Ba2Ir2Al7Tl (space group P2/m, #10) by r²SCAN -> mean distance from the Tl site to its 2 nearest neighbours 2.670 Å